First-principles data

We ran PBEsol+D3(BJ) on the neutral Se_Te defect (next to 1 Ga and 2 In) in InGa₇Te₂Se₆ [P1, triclinic] (32-atom simulation cell, with respect to the elemental phases) (remark: doubtful: it includes the strain energy of another functional's geometry) and found that its defect formation enthalpy ΔHf is -0.57 eV.